First-principles data

r²SCAN+rVV10 run on Tl2NpI2Br4 [C2/m] finished: minimum neptunium–bromine bond distance d_min = 2.75 Å, minimum neptunium–iodine bond distance d_min = 2.99 Å, minimum thallium–bromine bond distance d_min = 3.38 Å
r²SCAN run on Eu2Mo3O12 [Pba2] finished: minimum molybdenum–oxygen bond distance d_min = 1.75 Å, minimum europium–oxygen bond distance d_min = 2.28 Å
r²SCAN run on YGa3Al2 [C2/c] finished: nearest-neighbour Ga–Ga distance = 2.54 Å, minimum gallium–aluminum bond distance d_min = 2.61 Å, minimum yttrium–gallium bond distance d_min = 3.01 Å
r²SCAN run on RbPd2O3 [R-3m] finished: minimum palladium–oxygen bond distance d_min = 2.03 Å, minimum rubidium–oxygen bond distance d_min = 2.79 Å
r²SCAN run on La4Ag [I4/m] finished: minimum lanthanum–silver bond distance d_min = 3.26 Å
r²SCAN+rVV10 run on Rb3AuClF [P21/m] finished: minimum rubidium–fluorine bond distance d_min = 2.67 Å, minimum rubidium–chlorine bond distance d_min = 3.25 Å, minimum rubidium–gold bond distance d_min = 3.49 Å
r²SCAN+rVV10 run on Li2In2TeSe3 [C2] finished: minimum lithium–selenium bond distance d_min = 2.53 Å, minimum indium–selenium bond distance d_min = 2.60 Å, minimum lithium–tellurium bond distance d_min = 2.74 Å
r²SCAN run on RhIn8Bi2 [Cm] finished: minimum rhodium–indium bond distance d_min = 2.76 Å, nearest-neighbour In–In distance = 2.86 Å, minimum indium–bismuth bond distance d_min = 3.10 Å
r²SCAN+rVV10 run on AlSb2Te2BrCl4 [C2/c] finished: minimum aluminum–chlorine bond distance d_min = 2.14 Å, minimum antimony–tellurium bond distance d_min = 2.89 Å, minimum antimony–bromine bond distance d_min = 3.17 Å
r²SCAN run on Y2RuGa8 [P4/mmm] finished: minimum ruthenium–gallium bond distance d_min = 2.52 Å, nearest-neighbour Ga–Ga distance = 2.68 Å, minimum yttrium–gallium bond distance d_min = 2.99 Å
r²SCAN+rVV10 run on Sn4AsTe7 [P-3m1] finished: minimum arsenic–tellurium bond distance d_min = 2.93 Å, minimum tin–tellurium bond distance d_min = 2.94 Å
r²SCAN run on Na2MgB4N4H20 [I41/a] finished: minimum nitrogen–hydrogen bond distance d_min = 1.02 Å, minimum boron–hydrogen bond distance d_min = 1.23 Å, minimum magnesium–nitrogen bond distance d_min = 2.08 Å, minimum sodium–hydrogen bond distance d_min = 2.30 Å